Calculated properties

Calculations on Rh_n (n = 2) on an α-cristobalite SiO$_2$(101) slab carrying 4.9 surface NH$_2$ groups/nm² (most stable three-dimensional or standing geometry) with r2SCAN+rVV10 (remark: the surface is metastable, as it has a lower form) yield a shortest Rh-Rh distance in the cluster of 2.31 Å, a minimum distance to surface N atoms of 2.09 Å, a sum of the Bader charges of the cluster atoms of -0.13 e, a cluster-projected net spin moment, Hirshfeld scheme of 2.0 Bohr magnetons and a cluster adhesion energy referenced to the unrelaxed gas-phase cluster in its supported shape (positive means bound) of 2.33 eV.

Calculations on a gain peak (mostly the C-H stretch of CH bonded to two C and Ru) in the infrared difference spectrum (after less before, reacting groups only, field normal to the surface, 20 cm-1 line width) of the step N-H* + RuCp2 → N-Ru(C5H5)* + CpH on β-Si3N4(0001) with 6.0 NH2 and 6.0 NH per nm² (1.5 nm² cell) with r2SCAN+rVV10 (remark: not checked against measurements; the product may have lower forms) yield an IR intensity gained per cell (single-line equivalent at equal height) of 4.1 km/mol.

With r2SCAN ΔSCF on r2SCAN+rVV10 geometries, we obtain for a surface N atom (bonded to 5 Ti, and to Si of the adsorbate; 0.2 Å above the adsorbate-free surface's top heavy atom) beside the adsorbed product of the step Si2H6 → SiH3* + SiH3* on clean TiN(100) (surface coverage 0.86 nm⁻²) (remark: its lab check passed, but had no case like this; the product may have lower forms) a binding energy of the N 1s photoemission line (zero at the Fermi level, calibrated using one measured line) of 397.79 eV, a N 1s chemical shift referenced to the substrate's own N 1s line of 0.57 eV, a N 1s core-level shift excluding final-state screening, relative to the same line of the substrate of 0.27 eV and a final-state component of the N 1s CLS (referenced to the substrate line) of 0.30 eV.

Calculations on Nb-substituted rutile GeO$_2$ (P42/mnm) ([Nb] = 7.5×10²⁰ cm⁻³, 2.08% of Ge sites) (neutral dopants in a periodic supercell, undoped r2SCAN lattice parameters, without SOC) with TASK on r2SCAN geometries (remark: not checked against measurements; one dopant per cell can't show mixed charge states) yield a no. of free carriers per dopant (host conduction or valence band) of 0.00.

With r²SCAN, we obtain for vacancy-mediated migration of lanthanum in cubic OsAl (Pm$\bar{3}$m) (from substitutional La on the Os sublattice plus an Os vacancy, the most stable pair having La on an Al site) a Bader charge on La in the most stable configuration of 0.85 e, a magnetic moment of La in the lowest-energy state of 0 Bohr magnetons, a relaxation volume Ω$_{rel}$ of the lowest-energy state of 14.3 Å³, a minimum La-Os distance in the ground state of 2.60 Å and a minimum La-Al distance in the ground state of 2.87 Å.

Calculations on the Al$_{Zn}$–V$_{Ga}$ complex in monoclinic InGaZnO$_4$ (P2/m) (ordered cation arrangement, net magnetization 1 μB (q = -1), 0 μB (q = -2)) with r2SCAN + one-dimensional multiphonon theory with HSE06 coupling (remark: one charge is never the lowest (negative U); the same atoms are lower as another defect; from an extrapolated curve; such values missed their lab check badly, and real capture can be far faster) yield a direct NMP hole capture cross section, 300 K, charge state -2 of 4.1e-15 cm².

Calculations on a Ga atom (bonded to 4 O; 3.17 Å from the defect) at an O vacancy (charge 0; the missing O was bonded to 3 Ga; nearest metals Ga at 1.5 Å, Ga at 1.6 Å, Ga at 2.1 Å, Ga at 3.2 Å and Ga at 3.4 Å) in amorphous Ga2O3 with r²SCAN (remark: not checked against measurements; a learned potential made the glass; with the core hole its sign may differ) yield an initial-state Ga 1s binding energy relative to the average for gallium in the defect-free film of 0.06 eV and an initial-state ΔBE(Ga 1s) vs. the same atom without the defect of 0.11 eV.

With r2SCAN+rVV10, we obtain for zb-AlN:Li,P with Li on 16.7% and P on 16.7% of cation sites (fully relaxed, single Al$_{32}$Li$_8$P$_8$N$_{48}$ SQS) an effective coordination of Al atoms of 3.7, an average length of bonds to Al of 1.866 Å, an effective coordination of P atoms of 3.7, an average length of bonds to P of 1.667 Å, an effective coordination of Li atoms of 3.6 and an average length of bonds to Li of 1.971 Å.

Calculations on the Ca$_{Al}$–Li$_{Al}$ complex in wurtzite AlN (P6$_3$mc) (charge -2, spin 1/2, about Cs symmetry, nucleus: Al with 4 N at 1.83 to 1.90 Å, 1.83 Å from the atom with the most spin, mean of 2 alike) with DD-PBE0 on HSE06 geometries yield a ²⁷Al C$_Q$ of -4.36 MHz and a spin density integrated over the atom's Voronoi cell of 0.000 electrons.

With r2SCAN+rVV10, we obtain for a surface Zr atom (bonded to 6 O, and to N of the adsorbate; 1.5 Å below the adsorbate-free surface's top heavy atom) beside the adsorbed product of the step O-Zr(C5H5)(NMe2)2* → O-ZrH(C5H5)(NMe2)* + MeN=CH2 (earlier: ZrCp(NMe2)3 binds at O-H and loses NMe2 as HNMe2) on hydroxylated ($\bar{1}$11) face of monoclinic-phase ZrO$_2$ bearing 4.5 bridging OH groups per square nanometer (surface coverage 0.75 nm⁻²) (remark: the product may have lower forms) a smallest bond length d(Zr–O) of 2.08 Å, a d$_{max}$(Zr–O) of 2.31 Å and a d(Zr–N_ads) of 2.48 Å.

With r²SCAN, we obtain for cubic PtAl$_2$ (Fm$\bar{3}$m) (fluorite-type, strain applied normal to the (111) planes, in-plane lattice constrained) a longitudinal elastic constant C$_L$ in the small-strain limit of 210 GPa.

Calculations on the Bi$_{Si}$–V$_{Si}$ complex in Si-I (charge +1, spin 1, about Cs symmetry, nucleus: Si with 4 Si at 2.36 Å, 5.92 Å from the atom with the most spin, mean of 2 alike) with HSE06 (remark: the ground state is unsure; the isotropic part lacks core polarization) yield a ²⁹Si HFC A$_{xx}$ (principal value of smallest magnitude) of -3.43 MHz, a ²⁹Si principal hyperfine coupling constant (intermediate in magnitude) of -3.55 MHz and a largest-magnitude principal value of the ²⁹Si hyperfine tensor of -6.84 MHz.

With PBEsol at r2SCAN's lattice, we obtain for Al on Si's site next to F on O's site in HfSiO4 (I41/amd) (charge 0, Cs symmetry) an average Al–O bond length over 3 bonds to the defect Al of 1.705 Å and a F–Al bond length at the defect of 1.769 Å.

With HSE06, we obtain for interstitial C in the Si$_4$O$_5$N$_2$/Si(001) interface region (0.7 Å into the Si from interface 2, bonded to 1 H + 3 Si at charge +2, bonded to 3 Si at charge -2) (remark: one site in one model; the defect moves or rebonds away from this site; this method missed its lab check; includes rebonding) a vertical transition level relative to the Si valence band maximum, q = 0 → +1 of -0.07 eV, a structural relaxation energy after vertical charging, q = 0 to q = +1 of 0.37 eV and a configuration-coordinate difference ΔQ between the +1 and 0 charge states of 6.7 amu^½ Å.

With r2SCAN-D4/SMD//B3LYP-D4, we obtain for the oxidation of the Ge–H bond in the germanium cluster model Ge(GeH$_3$)$_2$(OH)-H by HO$_2$⁻ in water (3 additional explicit water molecules, 1 M etchant, single-step oxidation) (remark: this method missed its lab check; another saddle is lower in this method; ωB97M-V's barriers for Ge and SiGe are far above those from measured etch rates) an overall free-energy barrier ΔG‡ (25 °C, largest climb from the reactants or any earlier minimum) of 70.1 kJ/mol and a per-bond log10 TST rate (rate in s⁻¹) for 1 M etchant at T = 25 °C of 0.5.

With ωB97X-D3(BJ), we obtain for the gas-phase ligand exchange VCl4 + SiH2I2 → VCl3I + SiH2ClI a length of the newly formed V–I bond in the first product of 2.46 Å, a V–I Mayer bond order in the first product (new bond) of 1.32, a Hirshfeld charge of V in the first product of 0.28 e, a Si-Cl distance (new bond, second product) of 2.04 Å, a Mayer bond index for the Si-Cl bond formed in the second product of 1.18 and a q$_{Hirshfeld}$(Si) in product 2 of 0.30 e.

With HSE06 on r2SCAN geometries, we obtain for a Ga atom (bonded to 4 O; 3.83 Å from the defect) at an O vacancy holding one H (charge -1; as H on metal; the missing O was bonded to 3 Ga; nearest metals Ga at 1.5 Å, Ga at 1.5 Å, Ga at 1.8 Å, Ga at 3.3 Å and Ga at 3.5 Å) in amorphous ternary oxide containing gallium and zinc in a mole ratio of 5 to 1 (remark: such values missed their lab check; a learned potential made the glass; metals trap two of the electrons) a ⁷¹Ga quadrupole coupling constant (C_Q) of -17.0 MHz.

Calculations on V$_{Zr}$ in zircon-type ZrSiO$_4$ (charge -1, spin 1/2, about C1 symmetry, nucleus: O with 1 Si at 1.63 Å and 2 Zr at 2.13 to 2.34 Å, 2.76 Å from the atom with the most spin) with PBEsol on HSE06 geometries (remark: this charge is never the stable one; the state is in doubt; the sign means little, as η is near 1) yield a quadrupolar coupling constant χ of oxygen-17 of 2.48 MHz.

With r2SCAN+rVV10, we obtain for a 3-atom In cluster on bare β-Mo$_2$N(001) (adsorption only, no surface reaction) (remark: this method missed its lab check; the slab's magnetism may be an artefact) a heaped or upright minus flat-lying energy difference of 0.86 eV.

With r²SCAN, we obtain for vacancy-mediated migration of copper in orthorhombic ZrSi$_2$ (Cmcm) (substitutional on the Zr site, bound to V_Zr, lattice parameters c < a < b) (remark: this method missed its lab check) a diffusion activation energy at constant vacancy concentration of 3.24 eV.

With RPBE//rev-vdW-DF2, we obtain for the reaction Mo(PhEt)2* → Mo(PhEt)* + PhEt* on Mo(321) precovered with 9.0 NH per nm² (1.67 nm² cell, PhEt: ethylbenzene) (remark: the saddle has no imaginary mode on a rigid slab; the layer rearranges into a higher form than its reference, and a lower one may exist; the search may have missed a lower arrangement of the layer; getting through the layer probably has a higher barrier) an apparent activation energy relative to the gas-phase reactant of 2.79 eV.

Calculations on Sr on Hf's site next to W on Hf's site in monoclinic HfO2 (P21/c) (charge -1, spin 1/2, about C1 symmetry, nucleus: Sr with 7 O at 2.28 to 2.46 Å, part of the defect, 3.32 Å from the atom with the most spin) with HSE06 (remark: the isotropic part lacks core polarization) yield an isotropic ⁸⁷Sr hyperfine coupling constant of -1.88 MHz and a b(⁸⁷Sr) (hyperfine convention A∥ = a + 2b) of -0.24 MHz.

Calculations on a C atom (in CH3; bonded to 3 H, and to Ge of the surface) of the adsorbed product of the step Ge-H* + AlMe2(OiPr) → Ge-Me* + AlHMe(OiPr) on Ge(100)-(2×1), with one H on each dimer atom (coverage 0.78 per nm²) with r2SCAN+rVV10 (remark: the product may have lower forms) yield a C-H bond distance of 1.09 Å, an adsorbate–surface C–Ge bond length of 1.97 Å and a height z (z = 0 at the top heavy atom of the adsorbate-free surface) of 1.9 Å.

Calculations on SiH$_3$Cl* → SiH$_2$Cl* + H* on CoSi$_2$(111), Si-terminated, 3.4 acac nm⁻² precoverage (1.49 nm² cell, acac: acetylacetonate) with rev-vdW-DF2 (remark: this method missed its lab check on clean surfaces' barriers; the layer has a lower arrangement that the search missed; a lower path, on which other bonds change too, may exist; a lower path may have been missed; DFT didn't follow the whole path) yield a forward activation barrier from the adsorbed reactant of 1.20 eV and an apparent activation energy relative to the gas-phase reactant of 0.97 eV.